First-principles data

compound & theory & remark & calculated insulator bandgap E$_g$ [eV] \\
\hline
interface between Nd$_{0.5}$Zn$_{0.5}$O$_{0.91}$N$_{0.23}$ and 1L-WSe$_2$ & dielectric-dependent PBE0 & a learned potential made the glass; this method failed its lab check; 4f levels left out & 3.136 \\
amorphous Al0.6Ta0.4O1.9 on Si & dielectric-dependent PBE0 & a learned potential made the glass; this method failed its lab check & 6.488 \\
interface between Sc$_{0.6}$Si$_{0.4}$O$_{1.7}$ and GaN & dielectric-dependent PBE0 & a learned potential made the glass & 7.043 \\
interface between Hf$_{0.8}$Ti$_{0.2}$O$_2$ and 4H-SiC & dielectric-dependent PBE0 & a learned potential made the glass & 5.593 \\
interface between Lu$_{0.7}$Mg$_{0.3}$O$_{1.35}$ and 4H-SiC & dielectric-dependent PBE0 & a learned potential made the glass & 5.658 \\
interface between Al$_{0.8}$Si$_{0.2}$O$_{1.6}$ and InSb & dielectric-dependent PBE0 & a learned potential made the glass; this method failed its lab check & 7.533 \\
interface between GaO$_{0.91}$N$_{0.39}$ and GaN & dielectric-dependent PBE0 & a learned potential made the glass & 3.331 \\
amorphous Al0.7Y0.3O1.5 on Si & dielectric-dependent PBE0 & a learned potential made the glass; this method failed its lab check & 6.579 \\
amorphous Zr0.7Ti0.3O2 on Ge & dielectric-dependent PBE0 & a learned potential made the glass; this method failed its lab check & 4.976 \\
interface between Al$_{0.9}$Sm$_{0.1}$O$_{1.5}$ and GaN & dielectric-dependent PBE0 & a learned potential made the glass; 4f levels left out & 7.094 \\
interface between Sr$_{0.7}$Ge$_{0.3}$O$_{1.3}$ and Si & dielectric-dependent PBE0 & a learned potential made the glass; this method failed its lab check & 5.158 \\
interface between Al$_{0.6}$Nd$_{0.4}$O$_{1.5}$ and Si & dielectric-dependent PBE0 & a learned potential made the glass; this method failed its lab check; 4f levels left out & 6.348 \\
interface between Y$_{0.8}$Al$_{0.2}$O$_{1.5}$ and GaN & dielectric-dependent PBE0 & a learned potential made the glass & 6.093 \\
interface between Ta$_{0.6}$Dy$_{0.4}$O$_{2.1}$ and 4H-SiC & dielectric-dependent PBE0 & a learned potential made the glass; 4f levels left out & 5.956 \\
interface between SiTiO$_4$ and 1L-WS$_2$ & dielectric-dependent PBE0 & a learned potential made the glass; this method failed its lab check & 6.580 \\
amorphous Y0.9Al0.1O1.29N0.14 on 4H-SiC & dielectric-dependent PBE0 & a learned potential made the glass & 4.373 \\